Calculated properties

rhombohedral PdCo3 (No. 166) by r²SCAN => total magnetic moment per atom 1.52 μB per atom
rhombohedral Bi2AlFeO6 (No. 146), [0001] axis strained uniaxially by +1.5% by HSEsol (remark: not the ground state) => total magnetic moment per atom 0.50 μB per atom
orthorhombic MnCoPtNi (No. 47), (001)-plane biaxial strain: +3% by PBE => total magnetic moment per atom 1.52 μB per atom
VSn2PtS8, sheet by LDA => total magnetic moment per atom 0.08 μB per atom